Calculated properties

Within WC, a thin (001)-oriented layer of PSnSr (ca. 9 Å thick, in the ordered crystal's own setting, outermost Sn sites occupied by Pb) is found to have a mean density of states in a window of roughly ±0.2 eV centred on E_F of 0.566 states/eV per atom.